Calculated properties

Formula	Symmetry	System	Functional	Result
Mo3 Ti5	Cmmm	-	DFT-PBEsol	frequency of the lowest Γ-point optical mode (negative values denote imaginary frequencies) 107.9 cm^-1; electron-phonon coupling constant λ 0.961; electron mean free path (EMFP) at 300 K 2.054 nm
CrP	Cmcm	-	DFT-r2SCAN	frequency of the lowest Γ-point optical mode (negative values denote imaginary frequencies) 123.5 cm^-1
hexagonal WC	-	+2.4% axial strain in the [0001] direction	DFT-HSE06	frequency of the lowest Γ-point optical mode (negative values denote imaginary frequencies) 532.7 cm^-1
In2 N5 Sc3	R-3m	-	DFT-PBEsol	frequency of the lowest Γ-point optical mode (negative values denote imaginary frequencies) 84.04 cm^-1; orientationally averaged electronic relative permittivity εr,∞ 9.343; in-plane (⊥ c) lattice thermal conductivity at 300 K 11.77 W/m-K; orientationally averaged refractive index in the long-wavelength limit 3.057
V6Mo3MnCr2	Cmmm	-1.2% uniaxial strain along [010]	DFT-PBEsol	frequency of the lowest Γ-point optical mode (negative values denote imaginary frequencies) 157.1 cm^-1
B2Al4P5As	P3m1	+1.5% biaxial strain in the (0001) plane, other dimensions held	CHGNet 0.3.0 (machine-learned potential)	frequency of the lowest Γ-point optical mode (negative values denote imaginary frequencies) 19.82 cm^-1
Sc2ZnGeN4	I-4	+2.4% biaxial strain in the (110) plane	DFT-PBEsol	frequency of the lowest Γ-point optical mode (negative values denote imaginary frequencies) 165.1 cm^-1; orientationally averaged electronic relative permittivity εr,∞ 6.723; orientationally averaged refractive index in the long-wavelength limit 2.593
Cu1 In1 La1	P63/mmc	-	MACE-MPA-0 (machine-learned potential)	frequency of the lowest Γ-point optical mode (negative values denote imaginary frequencies) -27.15 cm^-1